r²SCAN predicts that MnCo2Tl3 [P4/mmm] has a magnetic moment per atom of 1.1 μB/atom.
HISS gives Rh4Pt6Ni2CuAu3 [P1] (remark: doubtful) a magnetic moment per atom of 0.6 μB/atom.
DFT-LDA predicts that Fe6GaTl [P4/mmm] ((001) biaxial strain, ε = -1.5%) has a magnetic moment per atom of 1.7 μB/atom.
GGA-PBEsol gives MnW5 [Cmmm] (spins alternating (001) planes) a magnetic moment per atom of 0.0 μB/atom.